DFT results

Within r²SCAN+rVV10, S-covered Al(100) at a coverage of 0.8 S atoms/nm², starting from the clean surface (in-plane supercell area: 1.27 nm2) is found to have a Q_Bader (mean) of added S bound to 3 Al of -1.60 e and a mean bonded S-Al interatomic distance, added S attached to 3 Al of 2.367 Å.
Within LDA + Kubo-Greenwood on PBEsol geometries, Zr randomly substituted for Ti in TiSi₂ (titanium silicide) (space group No. 70) (c = 6.2/100 per lattice site, or 19% relative to Ti sites only, static ions, directional average) (remark: the extrapolation to zero broadening is over 20% unsure; unreliable and perhaps mostly an artifact, as the method gives even the perfect crystal a sizable resistivity) is found to have a ρ_res of 3.6 micro-ohm cm and a residual resistivity per unit defect concentration of 0.58 μΩ cm per % of sites.
Within HSE06 ΔSCF on r²SCAN geometries, an O atom (neighbours Zn at 1.96 Å (which has 4 O), Zn at 2.00 Å (5 O), In at 2.14 Å (4 O), In at 2.42 Å (6 O)) in amorphous In-Zn oxide (In:Zn = 2:1) (defect-free, quenched sample 7) (remark: not checked against measurements; a learned potential made the glass) is found to have an O 1s core-level binding energy shift relative to the O average in the defect-free film of 0.00 eV.
Within ωB97M-V/SMD//B3LYP-D4, the second transition state in the aqueous cleavage of the Si-O bond of Si-OH at a corner of the cage Si4O6, whose other corners bear H (a cluster model of SiO2) by acid hydrolysis with H3O⁺ (3 further explicit waters, etchant at 1 mol/L, associative path; at this point: H transfer) is found to have a Wiberg bond order between the central Si and the leaving O of 0.62, an intrinsic atomic orbital partial charge on the central silicon atom of 1.89 e and an IAO charge on the leaving O of -0.73 e.
Br on P's site in Ga3AlP4 (space group P-43m) (an ordered alloy, in the growth that favours it most, with chemical potentials relative to the elements of -1.52 eV for Br and -1.05 eV for P) was studied in r²SCAN with HSE06 band edges (remark: not checked against measurements), where its formation energy at the VBM for charge state +2 equals -0.20 eV, its formation energy at the VBM for charge state +1 equals 1.58 eV, its formation energy at the VBM for charge state 0 equals 3.59 eV and its formation energy ΔEf with the Fermi level at the center of the bandgap equals 2.08 eV.
Within ωB97M-V//r²SCAN+rVV10, the reaction O-H* + O-Zr(NEtMe)3* → (O)2Zr(NEtMe)2* + HNEtMe (later ligand exchange; following O-H* + Zr(NEtMe)4 → O-Zr(NEtMe)3* + HNEtMe; the grafted Zr is bonded to one O and one OH of the surface) on hydroxylated hexagonal La₂O₃(0001) (10.0 OH nm⁻²) (1.20 nm² simulation cell) (remark: not checked against measurements) is found to have an overall reaction energy, products separated of 0.36 eV, a reaction energy to the separated products at the best site found of 0.28 eV, a reaction energy with products still adsorbed of -0.59 eV and an energy required to desorb the gaseous product of 0.95 eV.
A substitutional vanadium impurity at the silicon site adjacent to a substitutional phosphorus impurity at the carbon site in 4H-SiC (4H polytype, charge +1, spin 1/2, on the quasi-cubic site of C and the quasi-cubic site of Si, about Cs symmetry, nucleus: C with 3 Si at 1.86 Å and 1 V at 1.96 Å, 1.96 Å from the atom with the most spin, mean of 2 alike) was studied in PBEsol on HSE06 geometries, where its isotropic ¹³C hyperfine coupling constant equals -10.3 MHz, its dipolar ¹³C hyperfine coupling constant T (A∥ = a_iso + 2T) equals 3.00 MHz and its atomic spin population (Voronoi partitioning) equals 0.021 electrons.
Within PBEsol on HSE06 geometries, the Ti_Hf–Lu_Hf center in monoclinic HfO₂ (charge state 0, total spin 1/2, approximate point group C1) is found to have a total net spin on hafnium atoms of -0.04 electrons, a total net spin on lutetium atoms of 0.00 electrons, a total net spin on oxygen atoms of 1.06 electrons and a total net spin on titanium atoms of -0.03 electrons.
Ni on Al's site in wurtzite AlN (space group P63mc) (charge +1, spin 1, about C3v symmetry, nucleus: N with 4 Al at 1.89 to 1.90 Å, 4.76 Å from the atom with the most spin, mean of 3 alike) was studied in PBEsol on HSE06 geometries (remark: may be spin-contaminated), where its ¹⁴N isotropic hyperfine coupling constant equals 0.06 MHz, its ¹⁴N anisotropic hyperfine constant b (A∥ = a + 2b) equals -0.14 MHz, its CQ(¹⁴N) equals 0.38 MHz and its atomic spin population (Voronoi partitioning) equals -0.007 electrons.
Within r²SCAN+rVV10//rev-vdW-DF2, OOH adsorbed on Rh(111) with a precoverage of 3.0 PF₃ nm⁻² (periodic surface cell of 1.01 square nanometres) (remark: the same calculation in rev-vdW-DF2 missed its lab check on clean surfaces; an adsorbed state may be short-lived; the slab's lower magnetic state isn't used) is found to have a formation energy relative to H₂O(g) and H₂(g) of 3.15 eV.
Within r²SCAN+rVV10 with HSE06 band edges, Alᵢ in ordered Mg₀.₅Zn₀.₅Se (space group No. 115) (atomically ordered alloy, each species in equilibrium with its pure elemental phase) (remark: a lower state may be missing; an unsure finite-size correction; not checked against measurements) is found to have a formation energy ΔEf with the Fermi level at the center of the bandgap of 1.95 eV and a thermodynamically stable charge state at EF = E_VBM + Eg/2 of 3 e.
Within PBEsol ΔSCF on r²SCAN+rVV10 geometries, an O atom (in C2H3O2, which has no bond to the surface; bonded to C; accepting 2 H bonds from N; one of 2 alike) of reacted acetic acid (split into C2H3O2 (with no bond to the surface) and H (on N)) on GaN(10-10), with one NH2 on each top Ga and one H on each top N (coverage 1.01 per nm²) (remark: its lab check passed, but had no case like this; other products may be lower) is found to have an O 1s binding energy (referenced to the vacuum level of the adsorbate-free surface, calibrated to one measured line) of 535.01 eV.
Ni₃Si (nickel silicide) (space group No. 221) (L12-ordered, fully relaxed [110] tensile test) was studied in r2SCAN, where its lateral strain ε_lat normal to the plane containing the load axis and [001] at 1% longitudinal tensile strain equals -0.1 % and its lateral strain ε_lat normal to the plane containing the load axis and [001] at 2.5% longitudinal tensile strain equals -0.2 %.
TaBr* → Ta* + Br* on Si-terminated TaSi₂(10-12) with 3.9 Cl/nm² precoverage (periodic surface cell of 1.53 square nanometres) was studied in rev-vdW-DF2 (remark: this method missed its lab check on clean surfaces' barriers; an adsorbed state may be short-lived; only an estimate, as no saddle converged), where its transition-state energy relative to the separately adsorbed products equals 0.55 eV.
the gas-phase ligand-exchange TS for WBr₅ + BCl₃ → WBr₄Cl + BBrCl₂ (on the doublet potential energy surface, step 1 of 2) was studied in ωB97X-D3(BJ), where its imaginary frequency magnitude equals 116 cm⁻¹, its Hirshfeld fragment charge (first reactant) equals -0.05 e and its excess of spin-up over spin-down electrons on the first reactant's atoms equals 0.98.
An O atom (in C2H7OSn; bonded to H and Sn; accepting an H bond from O, donating an H bond to O) of the adsorbed product of the step O-SnMe3* + H2O → O-SnMe2(OH)* + CH4 (earlier: SnMe4 binds at O-H and loses Me as CH4) on a-InGaZnO₄ with OH coverage of 6.9 nm⁻² (adsorption density 0.86 nm⁻²) was studied in PBEsol ΔSCF on r²SCAN+rVV10 geometries (remark: not checked against measurements; one small patch, and a learned potential made the glass; the surface is metastable, as it has a lower form; the product may have lower forms), where its O 1s BE shift from O with 2 bonded H neighbors in H₂O vapor equals -3.82 eV.
Within PBE0-D3(BJ)/SMD//B3LYP-D4, aqueous Si-O scission with HF as the etching species (Si(OH)₂F-OSi(OH)₃ cluster for SiO₂) (no further explicit waters, etchant at 1 mol/L, associative path) (remark: this method missed its lab check; the change with temperature is unreliable) is found to have a log10 k (Eyring, per bond, k in s⁻¹, 80 °C, 1 M etchant) of -1.8.
Within r2SCAN, the Hᵢ–W_Hf center in ordered Hf₀.₅Zr₀.₅O₂ (space group No. 7) (polar orthorhombic phase, Hf and Zr in alternate (001) planes, charge 0, C1 symmetry, local vibrational mode: the 3rd highest of 3) is found to have a change in harmonic wavenumber upon deuteration at the defect's H site of -328.7 cm⁻¹ and a harmonic H/D frequency ratio with the defect's H replaced by D of 1.374.
Within RPBE//rev-vdW-DF2, scission of surface-bound HCOOH into surface-bound HCO and OH on Ru(0001) predosed with F to 11.8 atoms/nm² (periodic surface cell of 1.02 square nanometres) (remark: the barrier may be too high, as the path starts above the reactants' lowest state) is found to have an intrinsic activation energy of the surface step, from the adsorbed reactant of 2.69 eV, a transition-state energy relative to the separately adsorbed products of 0.34 eV, a transition-state energy relative to the gas-phase reactant of 2.19 eV and a ΔΔE_TS (covered − clean, each vs. gas phase) of 1.81 eV.
Within harmonic transition-state theory on optB88-vdW//rev-vdW-DF2, the reaction CHCHO* → CHCO* + H* on Ir(100) (remark: the same calculation in rev-vdW-DF2 missed its lab check on barriers; the saddle has no imaginary mode on a rigid slab; the saddle is mainly another motion than the bond's breaking) is found to have a log10 of the forward rate constant in s⁻¹ at 200 °C of 7.0, a log10 of the forward rate constant in s⁻¹ at 300 °C of 8.1, a log10 of the forward rate constant in s⁻¹ at 400 °C of 8.8 and a common logarithm of the rate constant of the back reaction in s⁻¹ per site, at 300 °C and unit coverages of 4.5.
Within r2SCAN, the bound B–vacancy pair, with the vacancy on the N site, in Ta₄N₅ (tantalum nitride) (space group No. 87) (lowest-energy N site, B coordinated to 5 Ta) is found to have a closest B-Ta contact of 2.11 Å and an off-center displacement of B from the vacancy at the nearest ideal N site of 0.17 Å.
Within r²SCAN ΔSCF on r²SCAN+rVV10 geometries, a surface Ge atom (bonded to 3 Ge, and to N of the adsorbate; 0.5 Å below the adsorbate-free surface's top heavy atom) beside the adsorbed product of the step ZrCp(NMe2)3 → Zr(C5H5)(NMe2)2* + NMe2* on bare Ge(100), with buckled dimers (p(2×2)) (coverage 0.78 per nm²) (remark: its lab check passed, but had no case like this; a 3p hole stands in for the 3d one; the product may have lower forms) is found to have a Ge 3d5/2 binding energy (referenced to the vacuum level of the adsorbate-free surface, calibrated to one measured line) of 34.14 eV, a binding energy offset of the germanium 3d5/2 photoemission peak from the substrate's own peak of 0.34 eV, an initial-state contribution to the Ge 3d5/2 core-level shift relative to the substrate peak of 0.19 eV and a core-hole screening contribution to the Ge 3d5/2 BE shift relative to the substrate signal of 0.15 eV.
Within HSE06, the Ta_Zr–Mg_Zr center in monoclinic ZrO₂ (charge -2, spin 1/2, about C1 symmetry, nucleus: O with 3 Zr at 2.13 to 2.27 Å and 1 Ta at 2.19 Å, 2.19 Å from the atom with the most spin) is found to have a ¹⁷O principal hyperfine coupling constant (smallest in magnitude) of 3.70 MHz, an intermediate-magnitude principal value of the ¹⁷O hyperfine tensor of 5.35 MHz, a principal component of A(¹⁷O) with the largest absolute value of -7.03 MHz and a core-polarisation term of the isotropic ¹⁷O HFCC of 1.57 MHz.
Within HSE06, Si_Y in cubic Y₂O₃ (space group No. 206) (Y site surrounded by 6 O atoms averaging 2.28 Å away, m_tot(q = +1) = 0 μB, m_tot(q = 0) = 1 μB) (remark: one charge is never the lowest (negative U); the carrier changes its orbital on the way; such barriers missed their lab check, and real ones can be far lower) is found to have a Marcus electron-capture barrier, q = +1 of 0.03 eV.
Within r2SCAN, an added sulfur atom in amorphous TaN (average over simulation cells) (remark: not checked against measurements; the glass itself settled at a site, which makes this unsure; the glass itself settled at a saddle, which makes this unsure; a most stable site has a host atom moved to another place, and a lower one may have been missed; one hop may have a higher saddle; leaves out a cell with no converged saddle; a learned potential made the glass) is found to have a zero-point shift in the diffusion activation energy of 0.00 eV.
Within RPBE//r²SCAN+rVV10, the etch step (*N)3SiF + HCl(g) → (*N)2SiClF + *NH (HCl breaking the Si-N back bond) on non-crystalline Si₃N₄ with surface concentrations [NH₂] = 4.3 nm⁻² and [NH] = 4.3 nm⁻² (1.16 nm² slab cell, reaction at the Si with starting bonds of 1.61 Å to F and 1.74, 1.74 and 1.75 Å to N, of which the 1.74 Å one is cleaved) (remark: not checked against measurements; its edge-sharing tetrahedra may be unusually reactive; one patch of a glass that a learned potential made; one site of one small amorphous model; the surface is metastable, as it has a lower form) is found to have a ΔE (separated reactants → product) of 0.25 eV.
Within r²SCAN+rVV10 on rescaled r²SCAN geometries, the bound N–vacancy pair, with the vacancy on the Pt site, in intermetallic PtAl₂ (space group No. 225) (remark: not checked against measurements; the lowest interstitial has a host atom off its site, which may take a high barrier to reach; in the undisturbed crystal it would dissolve less, bind to vacancies much more strongly and perhaps move faster) is found to have a log10 of the vacancy concentration per host atom required to trap 50% of the N at 100 °C of -24.7, a log10 of the vacancy concentration per host atom required to trap 50% of the N at 400 °C of -13.8 and a log10 of the vacancy concentration per host atom required to trap 50% of the N at 800 °C of -8.7.
Pt(MeCp)Me3 adsorbed on fluorinated bixbyite In2O3(111), with 3.4 bridging F per nm² (molecular adsorption, coverage 0.56 nm⁻²) was studied in ωB97M-V//r²SCAN+rVV10 (remark: not checked against measurements), where its E_ads (negative for stable adsorption) equals -1.24 eV.
Within RPBE//rev-vdW-DF2, Al–ligand bond scission in adsorbed Al(CH₃CH(CH₂)CH₃)3F yielding surface-bound Al(CH₃CH(CH₂)CH₃)2F and CH₃CH(CH₂)CH₃ fragments on Al/Ir-terminated IrAl(110) (remark: a bond is so stretched that an adsorbate may be little more than its pieces; the path may not begin at the reactant's pose; DFT didn't follow the whole path) is found to have an intrinsic activation energy of the surface step, from the adsorbed reactant of 0.96 eV.
Within r2SCAN, Au_Ga in zincblende GaAs (overall spin moment 3 μB when the defect charge is +1, 2 μB when it is 0) (remark: the spin is unsure; one charge would lose its carrier to a band; this method missed its lab check) is found to have a trap level Et − Ev (+1/0) of -0.11 eV and a trap depth Ec − Et (+1/0) of 1.07 eV.
Within HISS + transition-state theory with r²SCAN prefactors, hydrogen interstitial (H_i) in amorphous In-W oxide with In:W = 5:1 (structure 2, 165 atoms per cell) (remark: a learned potential made the glass; the activation energy is too high, to judge by measurements on In-Ga-Zn oxides) is found to have a lg(D / cm² s⁻¹) at 100 °C, Fermi level at EC, with trapping at charge -1 of -23.3, a lg(D / cm² s⁻¹) at 200 °C, Fermi level at EC, with trapping at charge -1 of -18.6, a lg(D / cm² s⁻¹) at 300 °C, Fermi level at EC, with trapping at charge -1 of -15.6 and a lg(D / cm² s⁻¹) at 400 °C, Fermi level at EC, with trapping at charge -1 of -13.5.
Within TASK, substitutional N on an O site near the amorphous Al₂O₃/amorphous InGaZnO₄ interface (at a depth of 2.7 Å in amorphous Al₂O₃ from interface 1) (remark: one site in one model; shallow levels aren't counted; includes a wider rearrangement of the stack; a more oxidized form may be more stable; its depth differs with its charge) is found to have a most stable defect charge state with the Fermi energy at the amorphous InGaZnO₄ valence-band edge of 5 e and a q(EF = E_CBM), a-InGaZnO₄ of -1 e.